Neutral V_N (next to 3 Ga and 1 In) in AlGaInN3 (space group No. 156) (24-atom cell, from the pure elements) was studied in PET-OMat-S (machine-learned potential), where its formation energy E_f equals 2.19 eV.

Neutral V_N (6-fold site) in Zr2Ba2N3F3 (space group No. 115) (30-atom cell, from the pure elements) was studied in PBE, where its formation energy E_f equals 4.30 eV.

Within PBE, neutral O_i in wurtzite cadmium(II) oxide (under -1% of biaxial strain in the (0001) plane, 36-atom cell, Cd-rich) (remark: doubtful: it includes the strain energy of another functional's geometry) is found to have a formation energy E_f of 3.73 eV.

Within MACE-MPA-0 (machine-learned potential), a neutral Si vacancy (site 2 of 7) in HfSi7C8 (space group Pm) (32-atom cell, from the pure elements) (remark: doubtful: the cell, or its vacuum, may be too small for this result) is found to have a formation energy E_f of 4.85 eV.

Within RPBE, neutral V_F (site 2 of 3) in ZnMg3F8 (space group No. 71) (36-atom cell, from the pure elements) (remark: doubtful: it includes the strain energy of another functional's geometry) is found to have a formation energy E_f of 5.62 eV.

Neutral V_Te (site 1 of 3) in Bi4Se3Te3 (space group No. 8) (30-atom cell, from the pure elements) was studied in rVV10, where its formation energy E_f equals 1.56 eV.

Within PET-MAD-S 1.6 (machine-learned potential), neutral N_i in Al4In (space group No. 139) (25-atom cell, In-rich) is found to have a formation energy E_f of -0.84 eV.

Within LDA, neutral V_Mo in MoWS3Se (space group No. 156) (24-atom cell, from the pure elements) (remark: doubtful: it includes the strain energy of another functional's geometry) is found to have a formation energy E_f of 6.01 eV.

Within vdW-DF-cx, neutral v_W in VWS2Se2 (space group No. 156) (24-atom cell, from the pure elements) (remark: doubtful: it includes the strain energy of another functional's geometry) is found to have a formation energy E_f of 5.25 eV.

Neutral As_In (next to 1 As and 3 P) in Ga3In2PAs4 (space group No. 8) (30-atom cell, from the pure elements) was studied in PBE (remark: doubtful: it includes the strain energy of another functional's geometry), where its formation energy E_f equals 1.72 eV.

Neutral Al_Ni in Al3CuNiPt (space group No. 99) (24-atom cell, from the pure elements) was studied in r2SCAN, where its formation energy E_f equals 2.11 eV.

Within PET-MAD-S 1.6+D3(BJ) (machine-learned potential), neutral V_Zr (next to 2 S and 4 Se) in Zr2SSe3 (space group No. 8) (36-atom cell, from the pure elements) (remark: doubtful: the cell, or its vacuum, may be too small for this result) is found to have a formation energy E_f of 8.17 eV.